Formula; Case; Theory; Closest bonding distance of adsorbate Al to surface C [Å]
TMA on the clean TiC(100) surface; intact molecule, surface coverage 0.82 nm^-2; vdW-DF2; 2.14